{"formula": "amorphous Al₂O₃ surface bearing 7.2 OH groups per nm²", "case": "reaction C5H9O2* + H* → tBuCOOH at a full inhibitor layer of pivalic acid (bound by tBuCOOH + OH* → C5H9O2* + H2O; 3.6 per nm²), in-plane cell area 1.11 nm²", "xc": "r2SCAN+rVV10", "remark": "one patch of a glass that a learned potential made; the slab has a lower form", "Bader charge of the reacting Al atom at the transition state [e]": 2.59, "Bader charge of the reacting H atom at the transition state [e]": 0.63}